DFT results

Task: estimate the HISS result for a-Ga-Zn-O (Ga:Zn = 1:2) containing an O_i defect (at a site where it rests at charge 0 as a peroxide ion, with O bonded to Zn at 1.97 Å, Zn at 2.04 Å, Zn at 2.20 Å, and O bonded to Zn at 2.01 Å, Ga at 2.20 Å, Zn at 2.50 Å) (remark: a learned potential made the glass; not checked against measurements, and a related check on crystals missed; one site in one model).
Answer: E_CBM - E(2-/0) 1.47 eV and E(2-/0) - E_VBM 2.24 eV

Task: estimate the transition-state theory on HSE06-D3(BJ)//r2SCAN+rVV10 with a ωB97M-V cluster correction result for the reaction O-SiMeCl2* + NH3 → O-SiMeCl(NH2)* + HCl (co-reactant's ligand exchange; following O-H* + SiMeCl3 → O-SiMeCl2* + HCl; the grafted Si is bonded to one O of the surface) on hydroxylated α-cristobalite SiO₂(101) (single silanols, 4.9 OH/nm²) (slab area 1.63 nm² per cell) (remark: r2SCAN+rVV10 missed its lab check on barriers; the products lie above the transition state; this method's largest rise lies between other states).
Answer: common logarithm of the reaction rate in s⁻¹ per open site under 1 Torr of reactant gas at 100 °C -1.7, common logarithm of the reaction rate in s⁻¹ per open site under 1 Torr of reactant gas at 200 °C -1.1, common logarithm of the reaction rate in s⁻¹ per open site under 1 Torr of reactant gas at 300 °C -0.8, common logarithm of the reaction rate in s⁻¹ per open site under 1 Torr of reactant gas at 400 °C -0.6, log10 of the rate constant (s⁻¹) for reaction from the adsorbed state at 100 °C 0.3 and log10 of the rate constant (s⁻¹) for reaction from the adsorbed state at 200 °C 2.4

Task: estimate the optB86b-vdW on r2SCAN geometries result for Ti migration by the vacancy mechanism in V2AlC (space group P63/mmc) (on Al's site, paired with a vacancy of Al) (remark: not checked against measurements).
Answer: solute–vacancy binding enthalpy at 0 K (positive when the pair is bound) -0.02 eV

Q: What does RPBE on r2SCAN geometries give for dissolved Ni in HfC (space group Fm-3m) (rich limits set by the pure elements or spontaneous vacancies, ignoring other compounds) (remark: the same calculation in r2SCAN missed its lab check; this route is in doubt)?
A: The equilibrium activation energy for diffusion by the Hf vacancy mechanism, relative to its most stable site (Hf-rich limit) is 12.33 eV and the equilibrium E_a for Hf-vacancy-assisted diffusion from the ground-state site, C-rich is 8.97 eV.

Q: What does r2SCAN give for Se on O's site in bixbyite In2O3 (space group Ia-3) (net spin 0 μB at charge +4 and 1 μB at charge +3) (remark: it has rearranged away from the named sites; one charge is never the lowest (negative U); the host also self-traps holes; such barriers missed their lab check, and real ones can be far lower)?
A: The classical hole capture barrier at charge +3 from the configuration coordinate diagram is 0.08 eV.

Q: What does r2SCAN+rVV10//rev-vdW-DF2 give for the reaction of adsorbed NiCl₂ with adsorbed H to form adsorbed NiCl and adsorbed HCl on the Al-terminated (101̄1) facet of Ni₂Al₃ (remark: this method puts whole depositions too far uphill)?
A: The ΔE_rxn (species adsorbed separately) is 2.21 eV.

Task: estimate the r2SCAN on r2SCAN+rVV10 geometries result for a Cl atom (bonded to Si; one of 2 alike) of intact adsorbed SiCl2 on H-covered Ru(0001) (θ = 1 ML, fcc sites) (coverage = 0.99/nm2) (remark: a bond of the surface opens).
Answer: atoms-in-molecules (AIM) charge on Cl in the ground state -0.73 e, Bader charge on core-ionised Cl, counting the hole's positive charge -0.05 e, gain in QTAIM electron population of the adsorbate due to the core hole (exaggerates the charge transfer) 0.66 and spread of the Cl 2p3/2 initial-state shifts across like atoms (highest minus lowest) 0.18 eV

Q: What does HSE06 give for Ir replacing Mg (Ir_Mg) in MgSe₄Zn₃ (space group P4̄3m, no. 215) (alloy with ordered site occupancies) (remark: spin-orbit coupling matters here, and is left out; less sure for a partly filled d or f shell; a charge may not be stable; the host's gap may be too narrow)?
A: The E(1+/2+) - E_VBM is 0.29 eV and the E_CBM - E(1+/2+) is 2.35 eV.

Task: estimate the RPBE//rev-vdW-DF2 result for the CHCC(CH)O adsorbate on Ir(100) (remark: the same calculation in rev-vdW-DF2 missed its lab check).
Answer: ΔE_f (vs. CH₄(g), H₂O(g), H₂(g)) 5.36 eV

Q: What does HISS give for Ni replacing B (Ni_B) in zinc blende BN (net magnetization 3 μB (q = 0), 2 μB (q = -1)) (remark: this method missed its lab check)?
A: The E(1-/0) - E_VBM is 2.90 eV and the E_CBM - E(1-/0) is 3.75 eV.

Task: estimate the PBEsol ΔSCF on r2SCAN+rVV10 geometries result for an N atom (in C6H18N3Ti; bonded to 2 C and Ti, and to W of the surface) of the adsorbed product of the step Ti(NMe2)4 → Ti(NMe2)3* + NMe2* on W(110), with half a layer of O in threefold hollows (2×1) (coverage 0.88 per nm²) (remark: not checked against measurements; the product may have lower forms).
Answer: N 1s binding energy shift with respect to N bound to 2 C and one Ti in gas-phase TDMAT (work function of the adsorbate-free surface added) 0.59 eV

Task: estimate the r2SCAN+rVV10 result for the band of the C-H stretch of CH3 bonded to three Mo (one mode per cell) at the reacting site before the step Me* → CH2* + H* (earlier: Me is adsorbed alone) on bare molybdenum (110) substrate (supercell cross-section 1.1 nm²).
Answer: ⟨d⟩ of the stretching bonds 1.110 angstrom and Cartesian force constant of the bonded pair projected onto the bond axis 26.2 eV/Å²

Q: What does rev-vdW-DF2 give for an ordered monolayer of the alcohol C10H5F17O (R-OH → RO* + H*, R = 1H,1H,2H,2H-perfluorodecyl, H* on a surface anion) on adsorbate-free MgO(100) (2-molecule cell, 3.25 molecules/nm²) (remark: not checked against measurements; protons moved, so the layer isn't quite the equation's product)?
A: The energy change per molecule on reaction of the gas with the uncoated surface (negative if energy is released) is -1.50 eV and the area-normalised energy of reaction between the uncoated substrate and the vapour (negative when exothermic) is -4.9 eV/nm².

Task: estimate the HSE06 on r2SCAN geometries result for a Zn atom (bonded to 5 O; 3.52 Å from the defect) at interstitial H (charge +1; as a hydroxyl; nearest metals Zn at 2.4 Å, Zn at 2.5 Å, Zn at 2.6 Å, Zn at 2.8 Å and Zn at 2.8 Å) in amorphous Ga-Zn oxide (Ga:Zn = 1:5) (remark: such values missed their lab check; a learned potential made the glass).
Answer: nuclear quadrupole coupling constant C_Q of ⁶⁷Zn -12.1 MHz

Task: estimate the r2SCAN result for an O atom (bonded to 3 Ga; 3.09 Å from the defect) (the higher in coupling of 2 such) at interstitial H (charge -1; as a hydroxyl; nearest metals Ga at 2.4 Å, Ga at 2.5 Å, Ga at 2.7 Å, Ga at 2.9 Å and Ga at 3.2 Å) in Ga₂O₃ in the amorphous state (remark: such values missed their lab check; a learned potential made the glass; metals trap two of the electrons; includes a lasting rearrangement of the glass).
Answer: electric quadrupole coupling constant C_Q of the O-17 nucleus 5.81 MHz and EFG tensor asymmetry 0.42

Task: estimate the r2SCAN+rVV10 result for a single phosphorus adatom on a bare GaN(101̄0) surface (remark: this method missed its lab check on barriers; the search for paths was incomplete; a saddle lies slightly off the traced path; a lower route may have been missed; may depend on the cell and k-mesh).
Answer: activation energy for adatom hopping along the easiest direction 1.598 eV

Task: estimate the HSE06 ΔSCF result for an added F atom (bonded to 1 Si at 1.58 Å; 3.9 Å into the amorphous Si4O5N2 from the interface) at an O vacancy with added F (charge 0; spin moment 1 μB; 2.1 Å into the amorphous Si4O5N2 from the interface) in a stack of Si₄O₅N₂/Si(001) interface (remark: atoms' shifts narrowly missed their lab check; one small model of the interface; the mean of any spin-split line).
Answer: F 1s BE (vs. Si VBM, calibrated to one measured peak) 685.93 eV

Q: What does r2SCAN give for Ge on Y's site next to N on O's site in cubic Y2O3 (space group Ia-3) (charge +1, C1 symmetry, atom: the defect's N, with 1 Ge, 3 Y and 5 O as neighbours)?
A: The largest eigenvalue of the on-site force-constant matrix (all other atoms held fixed) is 19.1 eV/Å², the intermediate principal value of the onsite force-constant tensor Φ_ii (all other atoms clamped) is 5.39 eV/Å² and the minimum principal value of the onsite force-constant tensor Φ_ii (all other atoms clamped) is 4.99 eV/Å².

Task: estimate the HISS result for V_Ga near the interface of HfO₂ with the (0001) face of GaN (depth 6.1 Å in GaN, interface 1 = Ga-polar (0001) GaN meeting HfO₂, 4 N nearest neighbours) (remark: one site in one model; a metastable level in HSE06; a broken-symmetry spin state; the same calculation in HSE06 missed its lab check).
Answer: +1/0 CTL relative to the GaN VBM 1.28 eV

Task: estimate the PBEsol result for perovskite SrHfO3 with 1 Na for Sr and 1 F for O in 8 formula units (lowest arrangement found, stress-free, space group Pm, pseudocubic axes a ≤ b ≤ c, single domain at 0 K and fixed strain) (remark: not checked against measurements).
Answer: effective k value along a over ±1 MV/cm 29.5, a-axis polarisation induced by a field of 1 MV/cm in the less polarisable sense 2.52 μC/cm2, stored energy density at 1 MV/cm along a (stiffer field polarity) 1.26 J/cm³, change in a-axis polarization from 0 to 1 MV/cm for the field polarity with the larger response 2.53 μC/cm2 and energy storage density at 1 MV/cm along the a axis, in the softer sense 1.27 J/cm³

Q: What does r2SCAN with semicore states give for an In atom (bonded to 6 O at 2.05 to 2.43 Å) (the lower in coupling of 2 such) in amorphous indium-gallium oxide (1:1 In:Ga) (quenched, defect-free, sample ID 7) (remark: such values missed their lab check, which had only other elements; a learned potential made the glass)?
A: The ¹¹⁵In C_Q is -393 MHz.

Q: What does HSE06 give for a Ti interstitial defect (Tiᵢ) in cubic La₂O₃ (remark: a lower state may be missing; less sure for a partly filled d or f shell; r2SCAN misplaces the host's 4f levels; the host's gap may be too narrow; this method missed its lab check)?
A: The E(3+/4+) - E_VBM is 3.06 eV, the E_CBM - E(3+/4+) is 1.88 eV, the E(2+/3+) - E_VBM is 3.54 eV, the E_CBM - E(2+/3+) is 1.40 eV, the E(1+/2+) - E_VBM is 3.92 eV and the E_CBM - E(1+/2+) is 1.02 eV.

Task: estimate the r2SCAN result for Ga replacing O (Ga_O) in IrO₂ (space group P4₂/mnm, no. 136) (remark: not checked against measurements).
Answer: E_sol(Ga) vs. bulk Ga and O₂ 4.15 eV

Task: estimate the r2SCAN result for an O atom (bonded to 3 In and 1 Ga; 3.76 Å from the defect) at an O vacancy holding two H (charge 0; as two H on metals; the missing O was bonded to 4 In; nearest metals In at 2.1 Å, In at 2.2 Å, In at 2.4 Å, In at 2.6 Å and In at 3.8 Å) in In-Ga-Zn oxide (amorphous, 3:1:1 metal atomic ratio) (remark: not checked against measurements; a learned potential made the glass; the structure isn't a minimum in HSE06; with the core hole its sign may differ).
Answer: initial-state O 1s core-level binding energy shift relative to the O average in the defect-free film 0.19 eV and O 1s binding energy shift in the initial-state approximation, relative to the same atom without the defect -0.09 eV

Q: What does r2SCAN give for the recoil ejection of HfCl from the surface of initially bare monoclinic HfO2(-111), then modified (O replaced by 2 Cl: 0.8 per nm²) (kick along the outward normal to the group HfCl as a whole with ligands that it shared with its neighbours, which has 5 Hf-O, 1 Hf-Cl and 1 Cl-Hf bonds to the surface and whose Hf lies 1.77 Å below the highest atom, 1.31 nm² cell at 0 K) (remark: not checked against measurements)?
A: The unrelaxed removal energy of neutral HfCl (all atoms fixed) is 21.43 eV.

Q: What does r2SCAN give for an unsupported 3.1-nm-thick nanosheet with (110) faces, made of AlPt (space group P2₁3, no. 198) (54-layer slab, Al-terminated on both sides, surface layer 0.65 Å above the next Al/Pt layer before relaxation)?
A: The optimized spacing between layers 1 and 2, counted from the top surface is 0.554 angstrom, the optimized spacing between layers 2 and 3, counted from the top surface is 0.600 angstrom and the optimized spacing between layers 3 and 4, counted from the top surface is 0.278 angstrom.

Q: What does r2SCAN+rVV10 give for the Co adatom on pseudomorphic 2 ML Ru/Pt(111) (remark: this method missed its lab check on metal adatoms; the added element's arrangement is assumed)?
A: The atomic adsorption energy with respect to the isolated atom (negative means binding) is -3.974 eV.

Q: What does one-shot HSE06 on r2SCAN+rVV10 orbitals and geometries give for a freestanding (011)-oriented Hf₀.₅Zr₀.₅O₂ thin film 8 cation layers thick, cut from the ferroelectric orthorhombic Pca2_1 phase (polarization along the c axis, alternating Hf/Zr layers, coverage of 1 HF per 37 Å² on each surface) (remark: not checked against measurements; includes the effect of the field from its faces' net charge; the bare film is only metastable; it may have no barrier to the lower form; only metastable)?
A: The reaction energy per HF taken up by the bare film (negative if exothermic) is -2.420 eV.

Task: estimate the HSE06 on r2SCAN geometries result for an O atom (neighbours Ga at 1.90 Å (which has 3 O), Zn at 1.97 Å (4 O), Zn at 2.09 Å (5 O), Zn at 2.20 Å (4 O); 2.43 Å from the defect) at an O vacancy with one H 2.3 Å away (charge 0; as H on metal; the missing O was bonded to 1 Ga and 2 Zn; the metals nearest to the vacant site are Ga at 1.7 Å, Zn at 1.8 Å, Zn at 2.2 Å, Zn at 2.6 Å and Ga at 3.2 Å) in In-Ga-Zn oxide (amorphous, 1:3:6 metal atomic ratio) (remark: not checked against measurements; a learned potential made the glass; this form is never the stable one in HSE06).
Answer: isotropic hyperfine interaction constant of the ¹⁷O nucleus -3.6 MHz, ¹⁷O HFC tensor principal value of least magnitude 3.2 MHz, ¹⁷O hyperfine coupling A_yy (intermediate-magnitude principal value) 3.3 MHz and ¹⁷O hyperfine coupling A_zz (largest-magnitude principal value) -17.1 MHz

Task: estimate the r2SCAN+rVV10 result for H-covered NbN(100) at a coverage of 5.2 H atoms/nm², starting from the clean surface (0.78 nm^2 surface supercell) (remark: a rebuilt layer, which a real surface needn't reach; from a provisional projection).
Answer: mean H-N ICOHP for added hydrogen bonded to 1 N -9.01 eV and mean ICOBI per H–N bond, added H with 1 N neighbours 0.86

Task: estimate the r2SCAN with a full core hole result for an O atom (neighbours Zn at 1.84 Å (which has 4 O), Zn at 1.96 Å (4 O), Zn at 2.00 Å (5 O), In at 2.54 Å (5 O)) in amorphous indium-zinc oxide (1:5 In:Zn) (quenched structure 2, no defects, broadening of 1 eV, energy axis shifted so the ZnO peak matches experiment) (remark: not checked against measurements; a learned potential made the glass).
Answer: σ_peak (O K-edge absorption, 1st of 4 peaks) 0.74 Mb, O K-edge absorption cross section at the 2nd of 4 peaks 1.00 Mb, σ_peak (O K-edge XAS, peak 3 of 4) 0.50 Mb and σ_abs at the 4th of 4 O K-edge maxima 0.39 Mb

Task: estimate the r2SCAN result for S-decorated O vacancy near the interface of amorphous HfO₂ on amorphous SiO₂ (1.2 Å into the a-HfO₂ from interface 1) (remark: one site in one model; the defect moves or rebonds away from this site; includes a wider rearrangement of the stack; an unsure charge correction; not checked against measurements).
Answer: binding energy E_b referenced to an isolated S atom, positive for a bound state, with the defect charge unchanged at +1 4.05 eV